Computed values

With r²SCAN, we obtain for monoclinic Ra2YbB2O6 (space group #12) an Yb 4f electron count per atom (filled states) of 13.9.

With r2SCAN+U, we obtain for orthorhombic CoNiAg2F7 (space group #74) a F 2p electron count per atom (filled states) of 5.7 and a mean energy of the filled fluorine 2p states measured from the valence band edge of -4.25 eV.

Calculations on CoRh4Ga3 (space group Pmmm) with r²SCAN yield a Ga 4p electron count per atom (filled states) of 2.1 and a DOS-weighted average of E − E_F over occupied Ga 4p states of -4.42 eV.

With r2SCAN+rVV10, we obtain for triclinic Ag2CaF6 (space group #2) an Ag 4d electron count per atom (filled states) of 9.3, a mean energy of the filled silver 4d states measured from the valence band edge of -2.13 eV, a F 2p electron count per atom (filled states) of 5.7 and a mean energy of the filled fluorine 2p states measured from the valence band edge of -3.04 eV.

With r2SCAN+U, we obtain for triclinic VMgO3 (space group #2) a V 3d electron count per atom (filled states) of 2.9, a mean energy of the filled vanadium 3d states measured from the valence band edge of -3.65 eV, an O 2p electron count per atom (filled states) of 5.1 and a mean energy of the filled oxygen 2p states measured from the valence band edge of -3.85 eV.

Calculations on monoclinic Ba6PN2 (space group #12) with r2SCAN+rVV10 yield a Ba 5p electron count per atom (filled states) of 6.0, a mean energy of the filled barium 5p states measured from the valence band edge of -13.93 eV, a P 3p electron count per atom (filled states) of 4.8, a mean energy of the filled phosphorus 3p states measured from the valence band edge of -1.89 eV, a N 2p electron count per atom (filled states) of 4.7 and a mean energy of the filled nitrogen 2p states measured from the valence band edge of -1.82 eV.

With r2SCAN+rVV10, we obtain for hexagonal Ca2Sr3P3 (space group #193) a P 3p electron count per atom (filled states) of 4.9 and a mean energy of the filled phosphorus 3p states measured from the valence band edge of -2.14 eV.

With r2SCAN+rVV10, we obtain for triclinic TcSCl3 (space group #2) a Tc 4d electron count per atom (filled states) of 5.4, a mean energy of the filled technetium 4d states measured from the valence band edge of -3.23 eV, a S 3p electron count per atom (filled states) of 4.1, a mean energy of the filled sulfur 3p states measured from the valence band edge of -3.55 eV, a Cl 3p electron count per atom (filled states) of 5.3 and a mean energy of the filled chlorine 3p states measured from the valence band edge of -3.46 eV.

With r²SCAN, we obtain for tetragonal Rh3FeSc4 (space group #139) a Sc 3d electron count per atom (filled states) of 1.8, a DOS-weighted average of E − E_F over occupied Sc 3d states of -2.33 eV, a Fe 3d electron count per atom (filled states) of 6.8, a DOS-weighted average of E − E_F over occupied Fe 3d states of -2.01 eV, a Rh 4d electron count per atom (filled states) of 8.4 and a DOS-weighted average of E − E_F over occupied Rh 4d states of -2.84 eV.

With r²SCAN, we obtain for monoclinic EuCa2SbO6 (space group #7) a Sb 5p electron count per atom (filled states) of 1.0, a mean energy of the filled antimony 5p states measured from the valence band edge of -4.08 eV, an O 2p electron count per atom (filled states) of 5.1 and a mean energy of the filled oxygen 2p states measured from the valence band edge of -1.80 eV.

With r2SCAN+U+rVV10, we obtain for monoclinic NiHg2Cs2Br8 (space group #12) a Br 4p electron count per atom (filled states) of 5.6 and a mean energy of the filled bromine 4p states measured from the valence band edge of -1.72 eV.

With r²SCAN, we obtain for CsTeF6 (space group R-3m) a F 2p electron count per atom (filled states) of 5.5 and a mean energy of the filled fluorine 2p states measured from the valence band edge of -4.88 eV.

With r²SCAN, we obtain for hexagonal ZnCeSi (space group #187) a Ce 5d electron count per atom (filled states) of 2.4, a DOS-weighted average of E − E_F over occupied Ce 5d states of -1.99 eV, a Ce 4f electron count per atom (filled states) of 1.1, a DOS-weighted average of E − E_F over occupied Ce 4f states of -0.34 eV, a Zn 3d electron count per atom (filled states) of 9.9 and a DOS-weighted average of E − E_F over occupied Zn 3d states of -7.51 eV.

With r2SCAN+rVV10, we obtain for orthorhombic Bi2Sr5As (space group #62) an As 4p electron count per atom (filled states) of 4.9 and a mean energy of the filled arsenic 4p states measured from the valence band edge of -2.18 eV.

Calculations on K2CeBiTe4 (space group P2/m) with r2SCAN+rVV10 yield a K 3p electron count per atom (filled states) of 6.0, a mean energy of the filled potassium 3p states measured from the valence band edge of -14.37 eV, a Ce 5d electron count per atom (filled states) of 1.8, a Ce 4f electron count per atom (filled states) of 1.2, a mean energy of the filled cerium 4f states measured from the valence band edge of -0.16 eV and a Bi 6s electron count per atom (filled states) of 2.0.

With r2SCAN+U+rVV10, we obtain for K2EuCuCl6 (space group P-1) a K 3p electron count per atom (filled states) of 6.0, a DOS-weighted average of E − E_F over occupied K 3p states of -13.27 eV, a Eu 5d electron count per atom (filled states) of 1.6, a Eu 4f electron count per atom (filled states) of 6.6, a DOS-weighted average of E − E_F over occupied Eu 4f states of -0.68 eV and a Cu 3d electron count per atom (filled states) of 9.6.

Calculations on tetragonal NbTiO4 (space group #119) with r2SCAN+U yield a Ti 3d electron count per atom (filled states) of 2.0, a DOS-weighted average of E − E_F over occupied Ti 3d states of -4.55 eV, a Nb 4d electron count per atom (filled states) of 2.6, a DOS-weighted average of E − E_F over occupied Nb 4d states of -6.68 eV, an O 2p electron count per atom (filled states) of 4.9 and a DOS-weighted average of E − E_F over occupied O 2p states of -5.63 eV.

Calculations on Sr3Ru2O9 (space group P-1) with r²SCAN yield a Ru 4d electron count per atom (filled states) of 5.4, a mean energy of the filled ruthenium 4d states measured from the valence band edge of -5.22 eV, an O 2p electron count per atom (filled states) of 4.9 and a mean energy of the filled oxygen 2p states measured from the valence band edge of -3.25 eV.

Calculations on trigonal U2AgLi6N6 (space group #163) with r²SCAN yield a N 2p electron count per atom (filled states) of 4.1 and a mean energy of the filled nitrogen 2p states measured from the valence band edge of -3.04 eV.

Calculations on Ba8As3P2 (space group P2/m) with r2SCAN+rVV10 yield a P 3p electron count per atom (filled states) of 4.9 and a mean energy of the filled phosphorus 3p states measured from the valence band edge of -1.40 eV.

With r2SCAN+U, we obtain for monoclinic MnBi2TeO8 (space group #12) a Te 5s electron count per atom (filled states) of 0.7, a DOS-weighted average of E − E_F over occupied Te 5s states of -10.57 eV, a Te 5p electron count per atom (filled states) of 1.3, a DOS-weighted average of E − E_F over occupied Te 5p states of -6.32 eV, an O 2p electron count per atom (filled states) of 5.0 and a DOS-weighted average of E − E_F over occupied O 2p states of -3.44 eV.

Calculations on orthorhombic LaBa3O4 (space group #31) with r²SCAN yield an O 2p electron count per atom (filled states) of 5.1 and a mean energy of the filled oxygen 2p states measured from the valence band edge of -3.91 eV.

With r2SCAN+rVV10, we obtain for tetragonal FeBaB (space group #129) a Ba 5p electron count per atom (filled states) of 6.0, a DOS-weighted average of E − E_F over occupied Ba 5p states of -14.10 eV, a Fe 3d electron count per atom (filled states) of 6.9, a DOS-weighted average of E − E_F over occupied Fe 3d states of -2.39 eV, a B 2p electron count per atom (filled states) of 2.8 and a DOS-weighted average of E − E_F over occupied B 2p states of -3.03 eV.

With r2SCAN+U, we obtain for orthorhombic W4BiO12 (space group #69) an O 2p electron count per atom (filled states) of 4.9 and a DOS-weighted average of E − E_F over occupied O 2p states of -5.24 eV.